Compound & Symmetry & Case & Method & Remark & Result \\
\hline
a free-standing (010) film of 6 cation layers cut from monoclinic (P21/c) ZrO2 & - & in-plane lattice relaxed, with areas as cut, bare & r²SCAN+rVV10 & not checked against measurements & specific surface energy (mean of both faces) 1.6 J/m²; energy above the bulk monoclinic (P21/c) polymorph 433.3 meV per cation; absolute value of the vacuum-level discontinuity across the film 0.00 eV \\
unsupported (010) nanosheet comprising 6 cationic layers of m-Hf0.5Zr0.5O2 (P21/c) & - & hafnium and zirconium occupying alternate planes, 1 HF added to each face of the 27 Å² cell & HSE06 on r²SCAN+rVV10 geometries & not checked against measurements & specific surface energy (mean of both faces, relative to the crystal and free HF at 0 K) 0.3 J/m²; ΔE vs. bulk m-phase (P21/c) and free HF at 0 K 85.7 meV per cation; mean HF uptake energy per molecule, relative to the adsorbate-free film (negative if downhill) -1.732 eV \\
Ru(20-23) & No. 194 & vicinal surface without reconstruction, (10-11) terraces ending in two closely spaced planes, edge termination ranked second in stability by PBEsol, whose most undercoordinated atom is 7-coordinate Ru & PBEsol & not checked against measurements & specific surface energy 3.6 J/m² \\
a free-standing (001) film of 6 cation layers cut from polar orthorhombic (Pca21) HfO2 & - & polar axis c, with 2 H2O taken up on each face and 1 × (H⁺ taken off on the positive face and H⁺ added on the negative face) per 26 Å² cell & HSE06 on r²SCAN+rVV10 geometries & not checked against measurements & specific surface energy (mean of both faces, relative to the crystal and free H2O at 0 K) -0.1 J/m²; ΔE vs. bulk m-phase (P21/c) and free H2O at 0 K 44.9 meV per cation; E(parent bulk) − E(monoclinic P21/c bulk) 72.4 meV per cation \\